DFT results

HSE06 gives silver incorporated on the platinum sublattice (Ag(Pt)) (14-fold site) in Pt3Sc2Ca (P4/mmm) (1 in 12) a density of states N(E) averaged over approximately E_F ± 0.4 eV of 0.444 states/eV per atom. r²SCAN+rVV10 gives calcium iridate (P6322) a density of states N(E) averaged over approximately E_F ± 0.4 eV of 0.450 states/eV per atom. rMS-RPBEl predicts that Pt substituting for Pd in Cs2PbPdCl6 (Fm-3m) (1 in 4) has a density of states N(E) averaged over approximately E_F ± 0.4 eV of 0.363 states/eV per atom. PBEsol gives a neutral Hf vacancy in Hf3Zr3NiBi2 (P31m) (27-atom cell) a density of states N(E) averaged over approximately E_F ± 0.4 eV of 0.823 states/eV per atom. r2SCAN gives nickel incorporated on the rhodium sublattice (Ni(Rh)) in Al4IrRh (P4/mmm) (1 in 4) a density of states N(E) averaged over approximately E_F ± 0.4 eV of 0.314 states/eV per atom. optPBE-vdW gives SnAg6Mg8 (R-3) a density of states N(E) averaged over approximately E_F ± 0.4 eV of 0.343 states/eV per atom. TM predicts that Hf3GeCN (P-3m1) has a density of states N(E) averaged over approximately E_F ± 0.4 eV of 0.304 states/eV per atom. r²SCAN+SOC gives Au2RhY (P4/mmm) a density of states N(E) averaged over approximately E_F ± 0.4 eV of 0.169 states/eV per atom. HSE06 predicts that a neutral silicon vacancy defect (Vac(Si)) (5-fold site) in NiPt4Sr2Si3 (P-4m2) (30-atom cell) has a density of states N(E) averaged over approximately E_F ± 0.4 eV of 0.448 states/eV per atom. r2SCAN predicts that indium incorporated on the tungsten sublattice (In(W)) in D019 Co3W (P63/mmc) (1 in 6) has a density of states N(E) averaged over approximately E_F ± 0.4 eV of 0.733 states/eV per atom, a spin polarisation in the vicinity of the Fermi level of -29.13 %, a total spin magnetic moment of the cell of 8.831 μB and a largest on-site spin moment of 0.706 μB. r²SCAN+D3(BJ)-ATM predicts that cadmium incorporated on the gold sublattice (Cd(Au)) in AuNb2C (R-3m) (1 in 7) has a density of states N(E) averaged over approximately E_F ± 0.4 eV of 0.510 states/eV per atom. MS-PBEl gives Fe2MoV5 (I4/mmm) a density of states N(E) averaged over approximately E_F ± 0.4 eV of 0.634 states/eV per atom. HSE06 gives Ga5Rh6Sc (Cmmm) a density of states N(E) averaged over approximately E_F ± 0.4 eV of 0.243 states/eV per atom. r2SCAN predicts that Sr4Mg4GaSiSn2 (Pm) has a density of states N(E) averaged over approximately E_F ± 0.4 eV of 0.264 states/eV per atom. LAK gives In substituting for Pb in β-LiPb (Pm-3m) (1 in 16) a density of states N(E) averaged over approximately E_F ± 0.4 eV of 0.325 states/eV per atom. HISS predicts that a neutral Ag interstitial in BaAg12 (C2/m) (26-atom cell) has a density of states N(E) averaged over approximately E_F ± 0.4 eV of 0.235 states/eV per atom. PBEsol gives phosphorus incorporated on the oxygen sublattice (P(O)) (site 1 of 4) in Fe4Bi2O9 (Pbam) (1 in 18) (remark: not the ground state) a density of states N(E) averaged over approximately E_F ± 0.4 eV of 0.597 states/eV per atom, a spin polarisation in the vicinity of the Fermi level of -57.06 %, a total spin magnetic moment of the cell of 19 μB and a largest on-site spin moment of 3.434 μB. r2SCAN gives gold incorporated on the hafnium sublattice (Au(Hf)) in dihafnium sulfide (P63/mmc) (1 in 16) a density of states N(E) averaged over approximately E_F ± 0.4 eV of 0.372 states/eV per atom. N12 predicts that zinc incorporated on the gallium sublattice (Zn(Ga)) (site 2 of 3) in SnGa4In3Ba2 (C222) (1 in 12) has a density of states N(E) averaged over approximately E_F ± 0.4 eV of 0.340 states/eV per atom. r²SCAN+D3(BJ) gives boron incorporated on the carbon sublattice (B(C)) (site 1 of 2) in AlTi4C3 (P63/mmc) (16.7% B) a density of states N(E) averaged over approximately E_F ± 0.4 eV of 0.356 states/eV per atom. HSE06 predicts that Te substituting for In in rock-salt InP (Fm-3m) (1 in 27) (remark: doubtful) has a density of states N(E) averaged over approximately E_F ± 0.4 eV of 0.316 states/eV per atom. r2SCAN predicts that arsenic incorporated on the oxygen sublattice (As(O)) (next to 1 Cu) in a sheet of CuSn3O4 (12.5% As) has a density of states N(E) averaged over approximately E_F ± 0.4 eV of 0.376 states/eV per atom. LDA predicts that a neutral yttrium vacancy defect (Vac(Y)) (next to 3 Ge and 3 Te) in GaY8Ge3Te4 (R-3m) (32-atom cell) has a density of states N(E) averaged over approximately E_F ± 0.4 eV of 0.582 states/eV per atom. PBEsol predicts that MoTi2HfC2N2 (C2) has a density of states N(E) averaged over approximately E_F ± 0.4 eV of 0.367 states/eV per atom and an energy relative to the composition-weighted average of Ti3MoC2N2 and Hf3MoC2N2 in their Imm2 forms of 32.78 meV per atom. r2SCAN gives CuPd6Pt (Fm-3m) a density of states N(E) averaged over approximately E_F ± 0.4 eV of 1.308 states/eV per atom. HSEsol predicts that HfW11Mo9C21 (P31m) has a density of states N(E) averaged over approximately E_F ± 0.4 eV of 0.177 states/eV per atom. r²SCAN+rVV10 gives a neutral palladium vacancy defect (Vac(Pd)) (12-fold site) in Pd8YCaB2 (P-31m) (36-atom cell) a density of states N(E) averaged over approximately E_F ± 0.4 eV of 0.290 states/eV per atom. PBEsol predicts that titanium incorporated on the vanadium sublattice (Ti(V)) in CoMnVSi (F-43m) (1 in 8) has a density of states N(E) averaged over approximately E_F ± 0.4 eV of 0.834 states/eV per atom, a spin polarisation in the vicinity of the Fermi level of 41.75 %, a total spin magnetic moment of the cell of 6.402 μB and a largest on-site spin moment of 0.688 μB. rVV10 gives I substituting for Te in HfTaSe3Te (P3m1) (1 in 4) a density of states N(E) averaged over approximately E_F ± 0.4 eV of 0.379 states/eV per atom. r2SCAN gives Sn3La5Cl (P63/mcm) a density of states N(E) averaged over approximately E_F ± 0.4 eV of 0.745 states/eV per atom. HSE06 gives copper incorporated on the gallium sublattice (Cu(Ga)) in GaMo2C MAX phase (P63/mmc) (1 in 8) a density of states N(E) averaged over approximately E_F ± 0.4 eV of 0.411 states/eV per atom. AM05 predicts that manganese incorporated on the zirconium sublattice (Mn(Zr)) (next to 2 Nb and 6 Rh) in Rh5NbZr6 (C2/m) (1 in 12) has a density of states N(E) averaged over approximately E_F ± 0.4 eV of 0.778 states/eV per atom, a spin polarisation in the vicinity of the Fermi level of 3.86 %, a total spin magnetic moment of the cell of 4.1 μB and a largest on-site spin moment of 3.756 μB.